Simulation summary

Potassium-site strontium (SrK) in K₂Sc₂As₂O (space group I4/mmm) (on 1 of 10 sublattice sites) was studied in DFT (r2SCAN), where its substitution energy equals -1.16 eV.

Aluminum-site indium (InAl) in La₃Al₂O₇ (lanthanum aluminum oxide) (space group I4/mmm) (on 1 of 8 sublattice sites) was studied in optB88-vdW (remark: doubtful: it includes the strain energy of another functional's geometry), where its substitution energy equals 5.77 eV.

Within DFT (PBEsol), silver-site lead (PbAg) in Ag₂IrF₆ (silver iridium fluoride) (space group P-31m) (on 1 of 6 sublattice sites) is found to have a substitution energy of -2.78 eV.

Within BLYP, platinum-site ruthenium (RuPt) in Pt₂B (platinum boride) (space group P6₃/mmc) (on 1 of 16 sublattice sites) (remark: doubtful: it includes the strain energy of another functional's geometry) is found to have a substitution energy of 0.48 eV.

Manganese-site iron (FeMn) in intermetallic MnCuZn₆ (space group P4/mmm) (on 1 of 4 sublattice sites) was studied in DFT (PBEsol) (remark: doubtful: it relaxed to a cell whose proportions differ from the given one's by over 8%), where its substitution energy equals 0.00 eV.

Magnesium-site cadmium (CdMg) in ordered BaMg₁.₅Zn₀.₅ (space group R-3m) (on 1 of 12 sublattice sites) was studied in DFT (r2SCAN), where its substitution energy equals -0.44 eV.

Bismuth-site tin (SnBi) in Sc₂PBi (space group P6₃/mmc) (on 1 of 8 sublattice sites) was studied in DFT (r2SCAN), where its substitution energy equals 0.51 eV.

Scandium-site indium (InSc) (site 3 of 3) in Sc₅S₆ (scandium sulfide) (space group C2/m) (on 1 of 15 sublattice sites) was studied in r2SCAN+rVV10, where its substitution energy equals 4.44 eV.

Gallium-site cobalt (CoGa) in GaS (gallium(II) sulfide) (space group R-3m) (on 1 of 14 sublattice sites) was studied in PET-OMat-S+D3(BJ) (machine-learned potential), where its substitution energy equals 1.93 eV.

Within DFT (PBEsol), hafnium-site zirconium (ZrHf) (site 2 of 2) in intermetallic Hf₃TaRu₄ (space group P4/mmm) (on 1 of 12 sublattice sites) is found to have a substitution energy of 0.25 eV.

Within DFT (r2SCAN), selenium-site phosphorus (PSe) (site 1 of 2) in Pd₅Se₄ (palladium selenide) (space group P2₁/c) (on 1 of 16 sublattice sites) is found to have a substitution energy of 0.24 eV.

Cl substituting for S in AgCuHgGeS4 (space group I-4) (1 in 16) was studied in PBEsol+D3(BJ) (remark: doubtful: it includes the strain energy of another functional's geometry), where its substitution energy equals 0.89 eV.